r²SCAN predicts that LaYPdCu (space group F-43m) has a near-Fermi-level density of states (DOS, window half-width ≈ 0.4 eV) of 0.694 states/eV per atom.